Q: What does r2SCAN give for trigonal Zr3Fe8Ga (No. 156)?
A: The mean Bader basin volume (Zr) is 14.1 Å³, the mean Bader basin volume (Fe) is 14.2 Å³ and the mean Bader basin volume (Ga) is 16.4 Å³.

Q: What does r²SCAN+rVV10 give for Sr2BiInSe5 (Cmc21)?
A: The shear modulus is 22.8 GPa, the Young's modulus is 58.4 GPa, the Poisson ratio is 0.28, the density is 5.87 g/cm³, the hydrostatic bulk modulus is 43.6 GPa and the universal anisotropy index is 0.49.

Q: What does r²SCAN+rVV10 shifted to the HSE06 gap give for monoclinic C11H12N4 (No. 15)?
A: The onset of direct absorption at 1 per μm is 4.76 eV, the theoretical onset above band gap is 0.11 eV, the onset of direct absorption at 10 per μm is 4.81 eV, the direct absorption at 589 nm is 0.00 per μm and the efficiency of an ideal solar cell 0.5 μm thick by direct absorption is 0.0 %.

Q: What does r2SCAN give for the 121Sb Mössbauer spectrum of tetragonal Hf2Sb (No. 139)?
A: The isomer shift against InSb (Sb) is 2.04 mm/s, the quadrupole coupling (Sb) is -4.84 mm/s, the field gradient Vzz (Sb) is 11.0 ×10²¹ V/m² and the field gradient's asymmetry (Sb) is 0.00.

Q: What does r2SCAN give for tetragonal Ag2AuF (No. 123) (remark: metallic, and in good metals electrons carry most of the heat)?
A: The bulk over shear modulus is 9.23, the longitudinal sound speed is 3.35 km/s, the transverse sound speed is 1.03 km/s, the mean sound speed is 1.18 km/s, the Debye temperature is 141 K and the minimum lattice thermal conductivity is 0.49 W/(m K).

Q: What does r²SCAN+rVV10 give for orthorhombic LiTl2AgSe2 (No. 72)?
A: The electron mass (along a) is 0.15 m_e, the electron mass (along b) is 0.22 m_e and the electron mass (along c) is 0.68 m_e.

Q: What does r2SCAN give for tetragonal MnFe2ZnC (No. 123)?
A: The energy of formation is 0.04 eV per atom.

Task: estimate the r2SCAN result for Gd4Si3S12 (P21/c).
Answer: magnetisation 0.37 T

Q: What does r²SCAN+rVV10 give for orthorhombic BaRhBiSb (No. 63) (remark: metallic, and in good metals electrons carry most of the heat)?
A: The bulk over shear modulus is 2.28, the longitudinal sound speed is 3.52 km/s, the transverse sound speed is 1.85 km/s, the mean sound speed is 2.07 km/s, the Debye temperature is 203 K and the minimum lattice thermal conductivity is 0.43 W/(m K).

Task: estimate the r2SCAN result for orthorhombic LaAg (No. 62).
Answer: unscreened plasma energy of free electrons 2.48 eV, least unscreened plasma energy over polarisations 2.24 eV, lowest plasmon 4.99 eV, width of clear window above plasmon 0.00 eV, plasmonic quality −ε1/ε2 at 633 nm 0.71 and sunlight absorbed by an opaque piece 38 %

Q: What does r2SCAN give for tetragonal V5TcSi2 (No. 115)?
A: The mean Bader basin volume (V) is 10.6 Å³, the mean Bader basin volume (Tc) is 17.2 Å³ and the mean Bader basin volume (Si) is 16.1 Å³.

Q: What does r2SCAN give for tetragonal Zn2InGa6 (No. 123)?
A: The field gradient Vzz (Zn) is -3.69 ×10²¹ V/m², the field gradient's asymmetry (Zn) is 0.00, the quadrupole coupling size (Zn) is 10.9 MHz, the highest NQR line (Zn) is 3.27 MHz, the field gradient Vzz (In) is 6.34 ×10²¹ V/m² and the field gradient's asymmetry (In) is 0.00.

Task: estimate the r²SCAN+U result for CuOsF6 (P-1).
Answer: nearest neighbours (Os–F) 1.89 Å and nearest neighbours (Cu–F) 1.95 Å

Q: What does r²SCAN+rVV10 give for orthorhombic RbDy2Cl7 (No. 62)?
A: The electron density of states mass is 1.6 m_e, the effective density of conduction states at 300 K is 4.8e+19 per cm³, the distance to the next conduction band is 0.00 eV, the hole mass is 3.6 m_e, the hole density of states mass is 6.7 m_e and the effective density of valence states at 300 K is 4.3e+20 per cm³.

Q: What does r2SCAN give for Sc2Co2Sn (C2/c)?
A: The states at the Fermi level is 0.45 per eV per atom.

Q: What does r²SCAN+U give for triclinic ZnPuF6·3H2O (No. 2)?
A: The site moments (Pu) is 3.56 μB.

Task: estimate the r²SCAN+rVV10 result for monoclinic Cs3YSb2Te6 (No. 12).
Answer: energy of formation -0.97 eV per atom

Task: estimate the r²SCAN+rVV10 result for C11H11NO4 (P21).
Answer: energy above hull 205 meV/atom, cohesive energy 5.02 eV/atom and density 1.51 g/cm³

Task: estimate the r2SCAN result for hexagonal Hf3Al (No. 194).
Answer: interband ε2 (0.5 eV) 82, interband ε2 (0.75 eV) 50, interband ε2 (1 eV) 43, interband ε2 (1.25 eV) 36, interband ε2 (1.5 eV) 32 and interband ε2 (2 eV) 18

Q: What does r²SCAN+rVV10 give for monoclinic La6Ge2BiSe3 (No. 12)?
A: The unscreened plasma energy of free electrons is 2.64 eV, the least unscreened plasma energy over polarisations is 2.54 eV, the lowest plasmon is 11.72 eV, the sunlight absorbed by an opaque piece is 66 %, the daylight through a 10 nm film is 47 % and the width of hyperbolic range is 0.00 eV.

Q: What does r²SCAN+rVV10 give for Na5NpSe6 (C2/m)?
A: The net moment is 0.00 μB per atom.

Task: estimate the r2SCAN result for tetragonal Mg2VRh3 (No. 123).
Answer: nearest neighbours (V–Rh) 2.58 Å and nearest neighbours (Mg–Rh) 2.63 Å

Task: estimate the r2SCAN result for tetragonal CrIr5P (No. 123).
Answer: field gradient Vzz (Cr) -1.07 ×10²¹ V/m², field gradient's asymmetry (Cr) 0.00, quadrupole coupling size (Cr) 3.87 MHz, highest NQR line (Cr) 1.93 MHz, field gradient Vzz (P) 1.51 ×10²¹ V/m² and field gradient's asymmetry (P) 0.00

Task: estimate the r2SCAN result for LaMg3Ag2 (C2/m).
Answer: mean Bader charge (La) 1.46 e, mean Bader charge (Mg) 1.19 e and mean Bader charge (Ag) -2.52 e